compound, case, functional, remark, result
dissociation of adsorbed Ir(cyclo[CCHCHCHCH])(C2H4)2 into Ir(C2H4)2* and cyclo[CCHCHCHCH]* on Ir(100), -, harmonic transition-state theory on r2SCAN+rVV10//rev-vdW-DF2, the same calculation in rev-vdW-DF2 missed its lab check on barriers; a bond is so stretched that an adsorbate may be little more than its pieces, "300 °C reverse rate constant per site at unit coverages, log10(k/s⁻¹) 7.1"
reaction Rh(C2H4)2(Cp)* → Rh(C2H4)(Cp)* + C2H4* on Rh(111), -, harmonic transition-state theory on rev-vdW-DF2, "this method missed its lab check on barriers; an adsorbate's ring lies on the surface, and has nearly left its metal; a lower path, on which other bonds change too, may exist", "300 °C reverse rate constant per site at unit coverages, log10(k/s⁻¹) -14.6"
CH3OH* → CH3O* + H* on Ru(0001) precovered with 5.9 C2H5/nm², surface cell area 1.02 nm², harmonic transition-state theory on RPBE//rev-vdW-DF2, -, "300 °C reverse rate constant per site at unit coverages, log10(k/s⁻¹) 5.2; log10(reaction probability per collision from the gas) at 300 °C, site blocking by the layer ignored -16.9"
the reaction MoH2(Cp)* → MoH(Cp)* + H* on Mo(110), -, harmonic transition-state theory on rev-vdW-DF2, "this method missed its lab check on barriers; an adsorbate's ring lies on the surface, and has nearly left its metal", "300 °C reverse rate constant per site at unit coverages, log10(k/s⁻¹) 8.5"